| formula | symmetry | theory | result |
|---|---|---|---|
| K$_{2}$ZnSiTe$_{4}$ | I$\bar{4}$ | hybrid DFT (HSE06) | calculated least direct gap 2.57 eV |
| BaCaAuBi | P4/nmm | DFT (r2SCAN) | magnetic moment 0.00 μB/atom |
| Ba2Mg2PtZn5 | P4mm | DFT (r2SCAN) | density 6.10 g/cm³; cohesive energy 2.39 eV/atom; states at Fermi level 0.52 per eV per atom |
| KCo$_{2}$O$_{4}$ | P2$_{1}$/m | r²SCAN+U | largest atomic moment 1.05 μB; magnetisation 0.00 T; lead of parallel spins over the best other order -21 meV per magnetic atom |